DFT results

Compound  Space group  Case  Theory  Remark  Result
a-InGaZnO4  -  O atom (bonded to 2 In and 1 Zn; 2.80 Å from the defect) at interstitial H (charge -1; as H on metal; nearest metals Zn at 1.6 Å, Zn at 1.8 Å, Ga at 2.6 Å, Zn at 2.7 Å and In at 3.2 Å)  r2SCAN meta-GGA  such values missed their lab check; a learned potential made the glass; usually not the lowest form at this charge  ¹⁷O QCC (C_Q) 4.01 MHz; electric-field-gradient (EFG) asymmetry η 0.40
a-Al2O3 (7.2 OH/nm²)  -  reaction [C5H7O2]* + HfCl4 → Cl* + [C5H7O2]HfCl3* at a full inhibitor layer of acetylacetone (enol) (bound by Hacac + OH* → C5H7O2* + H2O; 3.6 per nm²), A = 1.11 nm², P = 10 Pa  transition-state theory on HSE06-D3(BJ)//r²SCAN+rVV10  not checked against measurements; a product has no bond to the surface, and might desorb; an unconfirmed saddle; one patch of a glass that a learned potential made; the slab has a lower form; with estimated vibrations  lg(k_rev/s⁻¹), T = 250 °C -4.6
freestanding (010)-oriented HfO2 thin film 4 cation layers thick, cut from the ferroelectric orthorhombic Pca2_1 phase  -  bulk P along [001], 2 surface oxygen per face per 26 Å² cell replaced, each by 2 fluorine atoms  r²SCAN+rVV10  not checked against measurements; it may have no barrier to the lower form; only metastable  effective coordination number in cation layer 1, counted from the surface with the higher vacuum level 6.2; effective coordination number in cation layer 2, counted from the surface with the higher vacuum level 6.8; effective coordination number in cation layer 3, counted from the surface with the higher vacuum level 6.5; effective coordination number in cation layer 4, counted from the surface with the higher vacuum level 6.7
the gas-phase ion-pair formation e⁻ + SnH2(tBu) → SnH2⁻ + tBu⁺ + e⁻  -  -  ωB97M-V//ωB97X-D3(BJ)  not checked against measurements  thermochemical threshold Eth(0 K) 6.80 eV
gas-phase reaction Al(N(CH3)2)(CH3)2 → Al(CH3N)(CH3)2 + CH3  -  -  rev-vdW-DF2//PBE0-D3(BJ)  not checked against measurements  ΔH_rxn at 298 K 355.8 kJ mol⁻¹
bare Si(100) slab with p(2×2) dimer buckling  -  surface Si atom (bonded to 3 Si, and to N of the adsorbate; 0.3 Å below the adsorbate-free surface's top heavy atom) beside the adsorbed product of the step HfCp(NMe2)3 → Hf(C5H5)(NMe2)2* + NMe2*, areal coverage of 0.85 per square nanometer  r²SCAN on r²SCAN+rVV10 geometries  the product may have lower forms  ground-state Bader charge of Si 0.38 e; Bader atomic charge q(Si) in the core-hole final state, hole charge counted -0.49 e
dissociation of adsorbed SiClI2 into SiClI* and I* on Si-terminated Mo3Si(110)  -  -  r²SCAN+rVV10//rev-vdW-DF2  the same calculation in rev-vdW-DF2 missed its lab check  activation energy (Ea) relative to the adsorbed reactant state 0.20 eV
ZrO2 + 3.12 at.% Ba (cation basis), orthorhombic Pbca, antipolar, with 1.56% of O sites empty to balance the dopant charge  -  in-plane lattice fixed to the polar phase's (001) plane at +1% biaxial strain, most stable orientation of this phase, one Zr31BaO63 special quasirandom structure  DFT-LDA  not checked against measurements  min(apc, bpc, cpc) 4.959 angstrom; second-longest pseudocubic lattice parameter 5.067 angstrom; longest cell edge in the pseudocubic setting 5.284 angstrom
a-GaZnO (Ga:Zn = 2:1)  -  Ga atom (with a share of the trapped electrons; neighbours O at 1.90, 1.95 and 1.95 Å; nearest metal Ga at 2.50 Å; 1.09 Å from the defect) at an O vacancy holding one H (charge -1; as H on metal; the missing O was bonded to 2 Ga and 2 Zn; nearest metals Ga at 1.1 Å, Ga at 1.7 Å, Zn at 2.5 Å, Ga at 3.2 Å and Zn at 3.4 Å)  r2SCAN meta-GGA  a learned potential made the glass; metals trap two of the electrons, and in HSE06 such forms are almost never as stable as charge +1; includes a lasting rearrangement of the glass  additional s electron count in the atom's sphere compared with its defect-free value 0.16
rutile GeO2  -  nitrogen incorporated on the oxygen sublattice (N_O), charge +2, spin 1/2, about C1 symmetry, nucleus: Ge with 6 O at 1.81 to 1.98 Å, 2.72 Å from the atom with the most spin  DD-PBE0 on HSE06 geometries  this charge is never the stable one  nuclear quadrupole coupling constant CQ of ⁷³Ge 14.3 MHz; site spin magnetisation (Voronoi-cell integration) 0.010 electrons
low-cristobalite SiO2 (101) facet terminated by single silanols at 4.9/nm²  -  surface O atom (bonded to H and Si, and to Al of the adsorbate; level with the adsorbate-free surface's top heavy atom) beside intact adsorbed AlHMe2, areal coverage of 0.61 per square nanometer  r²SCAN on r²SCAN+rVV10 geometries  -  ground-state Bader charge of O -1.55 e; Bader atomic charge q(O) in the core-hole final state, hole charge counted -1.06 e
a-InZnO (In:Zn = 5:1)  -  In atom (bonded to 5 O; 3.66 Å from the defect) at an O vacancy (charge 0; the missing O was bonded to 4 In; nearest metals In at 1.8 Å, In at 2.0 Å, In at 2.8 Å, In at 2.8 Å and In at 3.7 Å)  r2SCAN meta-GGA  such values missed their lab check, which had only other elements; a learned potential made the glass; the structure isn't a minimum in HSE06; it may ionize in a larger cell; includes a lasting rearrangement of the glass  ¹¹⁵In NQCC (C_Q) -150 MHz; electric-field-gradient (EFG) asymmetry η 0.86
isolated neutral Xe–Pt diatomic system  -  for the lowest-energy unrestricted determinant found  scalar-relativistic CCSD(T)  unlike r2SCAN's  twice the total spin projection (2S_z) at 0.7 Å 2
In3AlAs4  P-43m  Sn on In's site, an ordered alloy, in the growth that favours it most, with chemical potentials relative to the elements of -0.18 eV for Sn and -0.72 eV for In  r²SCAN+rVV10 with HSE06 band edges  not checked against measurements  E_form at the VBM (q = +1) -0.65 eV; formation energy ΔEf with the Fermi level at the center of the bandgap -0.13 eV
bare (100)-oriented copper surface  -  ordered monolayer of the carboxylic acid C5H10O2 (R-COOH → RCOO* + ½ H2, R = butyl)  rev-vdW-DF2  not checked against measurements; a small difference, which magnifies errors  ΔE_rxn per additional molecule for a coverage change from 3.94 to 4.51 nm⁻² (exothermic if negative) -1.3 eV; ΔE_rxn per additional molecule for a coverage change from 4.51 to 5.26 nm⁻² (exothermic if negative) -1.3 eV
isolated Cu atom on free-standing monolayer h-BN with a tetravacancy (one N and its 3 neighbours removed) whose 6 rim sites are occupied by O  -  -  rev-vdW-DF2 on r²SCAN+rVV10 geometries  not checked against measurements  ΔE‡ for passage through the sheet, relative to the landing site 0.50 eV